Calculated properties

Calculations on Ni3Cu3Sn2 in Pmm2 (+1% uniaxial strain along [001], other dimensions held) with MACE-MPA-0 (machine-learned potential) yield an E_strained − E_unstrained of 0.797 meV/atom and a uniaxial stress (tension positive) of 1.862 GPa.
Calculations on Sr3Hf2ZrO9 in P4/mmm (+1.5% biaxial strain in the (001) plane) with DFT (r2SCAN) yield an E_strained − E_unstrained of 7.336 meV/atom and a mean in-plane stress σ∥ (positive = tensile) of 5.671 GPa.
Calculations on Ag3 Co2 Cu1 in P2/m, no. 10 (+0.75% shear strain between [100] and [010]) with EAM (force field) yield an E_strained − E_unstrained of 0.140 meV/atom and a shear stress of 0.410 GPa.
Calculations on Ga4 Pd4 Sr1 Zr1 in P4mm, no. 99 (-4.5% biaxial strain in the (001) plane, other dimensions held) with PET-OMat-S (machine-learned potential) yield an E_strained − E_unstrained of 49.19 meV/atom and a mean in-plane stress σ∥ (positive = tensile) of -10.38 GPa.
Calculations on Hf3 N4 Nb1 in C2/m, no. 12 (+2.4% biaxial strain in the (010) plane, other dimensions held) with PET-OMat-S (machine-learned potential) yield an E_strained − E_unstrained of 23.68 meV/atom and a mean in-plane stress σ∥ (positive = tensile) of 13.04 GPa.
Calculations on Nb2 O6 Pb1 Sr1 in P4/mmm, no. 123 (+1% uniaxial strain along [001]) with PET-MAD-S 1.6 (machine-learned potential) yield an E_strained − E_unstrained of 1.233 meV/atom and a uniaxial stress (tension positive) of 2.893 GPa.
With PBE+D3(BJ), we obtain for Mo3 S7 Ta1 Te1 in Cm, no. 8 (-1.5% biaxial strain in the (100) plane) an E_strained − E_unstrained of 6.780 meV/atom and a mean in-plane stress σ∥ (positive = tensile) of -3.808 GPa.
Calculations on Al2PAs in R3m (+1% biaxial strain in the (0001) plane) with GFN1-xTB (tight binding) yield an E_strained − E_unstrained of 1.903 meV/atom and a mean in-plane stress σ∥ (positive = tensile) of 1.395 GPa.
Calculations on Ga1 In3 P4 in R3m, no. 160 (-0.8% biaxial strain in the (0001) plane) with GFN1-xTB (tight binding) yield an E_strained − E_unstrained of 1.283 meV/atom and a mean in-plane stress σ∥ (positive = tensile) of -1.020 GPa.
Calculations on SnSi4Ge5 in R3m (-1.5% biaxial strain in the (0001) plane) with MACE-MPA-0 (machine-learned potential) yield an E_strained − E_unstrained of 4.540 meV/atom and a mean in-plane stress σ∥ (positive = tensile) of -2.143 GPa.
Calculations on D022 VNi3 (-0.5% uniaxial strain along [001]) with PET-OMat-S (machine-learned potential) yield an E_strained − E_unstrained of 0.140 meV/atom and a uniaxial stress (tension positive) of -0.841 GPa.
With MEAM (force field), we obtain for Pd3 Ti2 in Cmcm, no. 63 (+1.2% shear strain between [010] and [001]) an E_strained − E_unstrained of 0.003 meV/atom and a shear stress of 0.014 GPa.
With PET-OMAD-S (machine-learned potential), we obtain for CdZnO2 in P3m1 (+2.4% biaxial strain in the (0001) plane, other dimensions held) an E_strained − E_unstrained of 11.43 meV/atom and a mean in-plane stress σ∥ (positive = tensile) of 5.200 GPa.
Calculations on a 2D sheet of Pt1 S1 Se1 (-1% biaxial strain in its plane) with PET-OMat-S (machine-learned potential) yield an E_strained − E_unstrained of 2.347 meV/atom and an average in-plane stress (tensile positive) of -0.981 N/m.
Calculations on F1 Sb1 Se2 Sr1 in P4/nmm, no. 129 (+2.4% biaxial strain in the (001) plane, other dimensions held) with r2SCAN+D3(BJ) yield an E_strained − E_unstrained of 11.12 meV/atom and a mean in-plane stress σ∥ (positive = tensile) of 3.097 GPa.
Calculations on CaB2PtO6 in R-3 (+0.5% biaxial strain in the (10-10) plane) with SCAN yield an E_strained − E_unstrained of 0.358 meV/atom and a mean in-plane stress σ∥ (positive = tensile) of 1.150 GPa.
With SevenNet-l3i5 (machine-learned potential), we obtain for Co1 Ni1 O2 in P2/m, no. 10 (+2.4% biaxial strain in the (001) plane) (remark: doubtful: it relaxed to a cell whose proportions differ from the given one's by over 8%) an E_strained − E_unstrained of 7.844 meV/atom and a mean in-plane stress σ∥ (positive = tensile) of 5.005 GPa.
Calculations on GeSiCSn in Cm (+3% biaxial strain in the (001) plane) with PET-MAD-S 1.6 (machine-learned potential) yield an E_strained − E_unstrained of 17.51 meV/atom and a mean in-plane stress σ∥ (positive = tensile) of 4.901 GPa.
Calculations on O6 Pb2 Ti1 Zr1 in Imm2, no. 44 (+1.5% shear strain between [010] and [001]) with PET-OMat-S+D3(BJ) (machine-learned potential) yield an E_strained − E_unstrained of 0.298 meV/atom and a shear stress of 0.560 GPa.
Calculations on HfZr2TiO8 in Cm (-3.6% uniaxial strain along [100], other dimensions held) with SevenNet-0 (machine-learned potential) yield an E_strained − E_unstrained of 11.37 meV/atom and a uniaxial stress (tension positive) of -7.209 GPa.
Calculations on C3 Hf4 N1 in R-3m, no. 166 (+0.5% biaxial strain in the (0001) plane) with PET-OMAD-S (machine-learned potential) yield an E_strained − E_unstrained of 0.872 meV/atom and a mean in-plane stress σ∥ (positive = tensile) of 2.325 GPa.
With PET-OMAD-S (machine-learned potential), we obtain for Cs2AgInCl6 double perovskite (+1.5% biaxial strain in the (001) plane) an E_strained − E_unstrained of 1.840 meV/atom and a mean in-plane stress σ∥ (positive = tensile) of 0.660 GPa.
With PET-MAD-S 1.6 (machine-learned potential), we obtain for Ge1 Si5 W3 in Imm2, no. 44 (-0.8% biaxial strain in the (001) plane) an E_strained − E_unstrained of 2.434 meV/atom and a mean in-plane stress σ∥ (positive = tensile) of -3.666 GPa.
Calculations on alpha-LiAlO2 (+2.4% biaxial strain in the (0001) plane, other dimensions held) with rigid-ion Morse (force field) yield an E_strained − E_unstrained of 15.31 meV/atom and a mean in-plane stress σ∥ (positive = tensile) of 12.17 GPa.
With Stillinger-Weber (force field), we obtain for S6 Se1 Zn7 in Imm2, no. 44 (-1.5% biaxial strain in the (001) plane, other dimensions held) an E_strained − E_unstrained of 5.775 meV/atom and a mean in-plane stress σ∥ (positive = tensile) of -3.236 GPa.
Calculations on Cu2 Ga1 In1 Se4 in I-42m, no. 121 (+0.75% uniaxial strain along [001]) with SevenNet-l3i5 (machine-learned potential) yield an E_strained − E_unstrained of 0.148 meV/atom and a uniaxial stress (tension positive) of 0.273 GPa.
Calculations on Nb1 O5 Ta1 in Pmm2, no. 25 (+1.8% shear strain between [010] and [100]) with DFT-PBEsol yield an E_strained − E_unstrained of 0.287 meV/atom and a shear stress of 0.361 GPa.
Calculations on Hf4Sn2SiGeO16 in P-4m2 (-1.6% uniaxial strain along [110]) with DFT (r2SCAN) yield an E_strained − E_unstrained of 1.159 meV/atom and a uniaxial stress (tension positive) of -1.766 GPa.
Calculations on Nb3 O8 W1 in C2/m, no. 12 (+0.75% uniaxial strain along [010]) with SevenNet-0 (machine-learned potential) (remark: doubtful: it relaxed to a cell whose proportions differ from the given one's by over 8%) yield an E_strained − E_unstrained of 0.214 meV/atom and a uniaxial stress (tension positive) of 0.772 GPa.
Calculations on Cl1 Lu1 O3 Ti1 in C2/m, no. 12 (-1.6% biaxial strain in the (010) plane) with DFT-PBE yield an E_strained − E_unstrained of 4.092 meV/atom and a mean in-plane stress σ∥ (positive = tensile) of -2.636 GPa.
Calculations on W4SSe7 in P3m1 (+1.2% uniaxial strain along [1-100]) with GFN1-xTB (tight binding) yield an E_strained − E_unstrained of 1.465 meV/atom and a uniaxial stress (tension positive) of 2.081 GPa.
Calculations on Ge1 Ni2 Si1 in P2_1/m, no. 11 (-1% uniaxial strain along [010]) with SevenNet-0 (machine-learned potential) yield an E_strained − E_unstrained of 0.134 meV/atom and a uniaxial stress (tension positive) of -0.346 GPa.